First-principles data

[HSE] Ga5P3Sb2 (R3m), +0.8% uniaxial strain along [11-20]: computed band gap = 0.35 eV
[GGA-PBEsol] Si4GeC3 (Cm, monoclinic): computed band gap = 0.00 eV
[HSE] ordered In0.8Ga0.2As0.8Sb0.2 (R3m, rhombohedral): computed band gap = 0.00 eV
[r²SCAN] CaScSe2 (R-3m, rhombohedral), fixed CaYSe2 cell: computed band gap = 0.00 eV
[GW (G0W0 from r2SCAN)] Ba2OsH6 (Fm-3m, cubic): computed band gap = 3.26 eV
[HSEsol] TiRh4Al3 (P4/mmm): computed band gap = 0.00 eV
[B1WC] yavapaiite-type SrGeP2O8 (C2/m, monoclinic): computed band gap = 6.22 eV
[TPSSh] Al2AsSb (C222): computed band gap = 1.69 eV
[B3LYP+SOC] ordered Cs0.5Rb0.5BrF (I4mm, tetragonal), P = 4 GPa: computed band gap = 3.89 eV
[HISS] TaRuRh2 (P4/mmm, tetragonal): computed band gap = 0.00 eV
[r2SCAN+D3(BJ)] Ca2PbBr6 (C2/m), +2.4% biaxial strain in the (001) plane, other dimensions held: computed band gap = 3.81 eV
[HSE] GaAl3N3As (Cm), at 8 GPa: computed band gap = 0.00 eV